DFT results

Crystal, Case, Functional, Remark, Gibbs free energy of activation for In–O bond cleavage at 25 °C relative to the separated reactants [kJ mol⁻¹], Gibbs free energy of the product complex relative to the separated reactants at 25 °C [kJ mol⁻¹]
"In–O bond scission in InF2(H2O)-OIn(OH)2(H2O), a molecular model of In2O3, via acidic hydrolysis with H3O⁺ in water", "3 further explicit waters, etchant at 1 mol/L, hydrolysis", PBE0-D3(BJ)/SMD//B3LYP-D4, "this method missed its lab check; includes the metal's uptake of water; the metal may hold too few waters; forms with a further bridge, which can be much lower, were left out", -38.4, -61.3